Calculated properties

Formula; Case; Functional; Remark; E_z in the film (+z along the out-of-plane polarization) [MV/cm]
a shorted capacitor of polar (Pca21) ZrO2 (001) between Ti-ended TiN(111) electrodes; 8 cation planes thick, rock-salt TiN strained to fit the film, abrupt single-domain model, polarization counted from cubic fluorite, with 1 O removed for each outermost cation at its top interface, polarized away from the top interface; TASK on r²SCAN+rVV10 geometries; "not checked against measurements; a band edge is near the Fermi level in r2SCAN+rVV10, so carriers may spill into the film"; -6.3
shorted capacitor of wurtzite Al0.67Sc0.33N (0001) on Pt(111) and under Nb-ended NbN(111); 8 cation planes thick, ordered alloy with zigzag chains of the rarer cation, fcc Pt and rock-salt NbN strained to fit the film, abrupt single-domain model, polarized toward the top interface; r²SCAN+rVV10; "not checked against measurements; the top electrode is strained by up to 5.0%; a band edge is near the Fermi level in r2SCAN+rVV10, so carriers may spill into the film"; -7.9
a shorted capacitor of tetragonal (P4mm) PbZr0.5Ti0.5O3 (001) between O-ended RuO2(101) electrodes; 11 cation planes thick, ending in (Zr,Ti)O2, ordered alloy, rutile RuO2 strained to fit the film, abrupt single-domain model; LDA on r²SCAN+rVV10 geometries; "not checked against measurements; the electrode is strained by up to 5.5%; an electrode reconstructed; sensitive to spin"; -5.0
Pca2_1 Hf0.5Zr0.5O2(001) ferroelectric capacitor with Si-terminated CoSi2(001) electrodes under short-circuit boundary conditions; 8 cation planes thick, ordered alloy, fluorite-type CoSi2 strained to fit the film, abrupt single-domain model, polarization counted from cubic fluorite, with 1/2 H added for each outermost cation at its top interface, polarized away from the top interface; PBEsol on r²SCAN+rVV10 geometries; "not checked against measurements; the electrode is strained by up to 5.1%"; 0.9
ferroelectric o-phase (Pca21) Hf0.5Zr0.5O2 (001) layer between two grounded Ti-terminated TiN (111) contacts; 8 cation planes thick, ordered alloy, rock-salt TiN strained to fit the film, abrupt single-domain model, polarization counted from cubic fluorite, with Ru in place of the metal of the electrode's first plane at its top interface, polarized away from the top interface; r²SCAN+rVV10; "not checked against measurements; the film became distorted at an interface"; -5.6
ferroelectric o-phase (Pca21) Hf0.5Zr0.5O2 (001) layer between two grounded Mo (111) contacts; 8 cation planes thick, ordered alloy, bcc Mo strained to fit the film, abrupt single-domain model, polarization counted from cubic fluorite; r²SCAN+rVV10; "not checked against measurements; the electrode is strained by up to 6.3%; an electrode reconstructed"; 6.3
shorted capacitor of tetragonal (P4mm) PbTiO3 (001) on SrO-ended SrRuO3(001) and under Pt(001); 17 cation planes thick, ending in TiO2, cubic perovskite SrRuO3 and fcc Pt strained to fit the film, abrupt single-domain model, polarized away from the top interface, reached by spontaneous reversal from the opposite polarity; r²SCAN+rVV10; "not checked against measurements; carriers spilled into the film in r2SCAN+rVV10, so barriers and fields reflect a pinned band edge, not the interface"; -3.2
ferroelectric o-phase (Pca21) Hf0.5Zr0.5O2 (001) layer between two grounded W (110) contacts; 8 cation planes thick, ordered alloy, bcc W strained to fit the film, abrupt single-domain model, polarization counted from cubic fluorite, with 1/2 F added for each outermost cation at its top interface, polarized toward the top interface; LDA on r²SCAN+rVV10 geometries; not checked against measurements; 2.9
w-Al0.67Sc0.33N(0001) capacitor (Pt(111) electrodes, shorted, V = 0); 8 cation planes thick, ordered alloy with zigzag chains of the rarer cation, fcc Pt strained to fit the film, abrupt single-domain model, with Mo in place of the metal of the electrode's first plane at its top interface, polarized away from the top interface; r²SCAN+rVV10; "not checked against measurements; an electrode reconstructed"; 8.5
short-circuited Pt/o-Hf0.5Zr0.5O2/Pt heterostructure (polar Pca2_1 phase, all layers (111)-oriented); 6 cation planes thick, ordered alloy, fcc Pt strained to fit the film, abrupt single-domain model, polarization counted from cubic fluorite, with Ta in place of all the outermost cations and 1/2 O added for each outermost cation at its top interface, polarized away from the top interface; r²SCAN+rVV10; "not checked against measurements; an electrode reconstructed"; 3.9
shorted MIM structure with nickel-terminated NiAl(001) plates and a (001)-oriented P4mm KNbO3 insulator; 16 cation planes thick, ending in NbO2 below and KO above, CsCl-type NiAl strained to fit the film, abrupt single-domain model, polarized toward the top interface, reached by spontaneous reversal from the opposite polarity; PBEsol on r²SCAN+rVV10 geometries; "not checked against measurements; sensitive to the k-mesh; carriers spilled into the film in r2SCAN+rVV10, so barriers and fields reflect a pinned band edge, not the interface"; -0.4
shorted capacitor of wurtzite Al0.67Sc0.33N (0001) on W(110) and under Al(111); 8 cation planes thick, ordered alloy with zigzag chains of the rarer cation, bcc W and fcc Al strained to fit the film, abrupt single-domain model, polarized away from the top interface; RPBE on r²SCAN+rVV10 geometries; "not checked against measurements; an electrode reconstructed"; 2.6
short-circuited VN(111)/wz-GaN(0001)/VN(111) heterostructure with each electrode terminated by its N plane; 8 cation planes thick, rock-salt VN strained to fit the film, abrupt single-domain model; r²SCAN+rVV10; "not checked against measurements; an electrode reconstructed; sensitive to spin"; 1.8
w-Al0.67Sc0.33N(0001) capacitor (Mo(110) electrodes, shorted, V = 0); 8 cation planes thick, ordered alloy with zigzag chains of the rarer cation, bcc Mo strained to fit the film, single domain, with 1/3 O added for each outermost cation at its top interface, polarized away from the top interface; LDA on r²SCAN+rVV10 geometries; "not checked against measurements; an interface reacted"; 0.0
wurtzite Al0.86B0.14N(0001) capacitor with W-terminated WN(0001) electrodes under short-circuit boundary conditions; 8 cation planes thick, ordered alloy with zigzag chains of the rarer cation, NiAs-type WN strained to fit the film, single domain; RPBE on r²SCAN+rVV10 geometries; "not checked against measurements; the electrode is strained by up to 5.5%; an interface reacted"; 1.8
a shorted capacitor of wurtzite AlN (0001) between Ni(001) electrodes; 8 cation planes thick, fcc Ni strained to fit the film, abrupt single-domain model; RPBE on r²SCAN+rVV10 geometries; "not checked against measurements; the electrode is strained by up to 5.8%"; 0.7